Task: estimate the r²SCAN+rVV10 result for Nb2RhTe6 [C2/m, no. 12].
Answer: DOS at the Fermi level (SOC included) 0.46 per eV per atom

Q: What does r²SCAN give for MgPdPtAg [Pmmm]?
A: The DOS at the Fermi level (SOC included) is 0.39 per eV per atom.